Simulation summary

1. monolayer MoS₂ decorated with F at 1.4 per nm², recoil ejection of SF2 from the surface, 2.554 eV center-of-mass recoil of SF₂ along the outward normal, with its S atom 1.35 Å below the highest atom and 3 S-Mo bonds to the substrate, cell area 1.40 nm², T = 0 K, one trajectory: r2SCAN molecular dynamics (remark: may be off, as the trajectory didn't conserve energy well) magnetisation integrated within the SF₂ group's atomic spheres at t = 24.39 fs 0.00 Bohr magnetons, magnetisation integrated within the SF₂ group's atomic spheres at t = 83.23 fs 0.02 Bohr magnetons, magnetisation integrated within the SF₂ group's atomic spheres at t = 151.88 fs 0.00 Bohr magnetons, magnetisation integrated within the SF₂ group's atomic spheres at t = 204.19 fs 0.00 Bohr magnetons